Calculated properties

Within r²SCAN+D3(BJ), an antimony dopant on a zirconium site in ZrHf2S4Se2 in P1 (1/4 substitution) is found to have an a of 3.689 Å, a b of 6.005 Å, a c-axis length of 9.774 Å, an average of the 6 shortest interatomic distances from the doping site of 2.638 Å and a relative change in mean atomic volume of 0.664 %.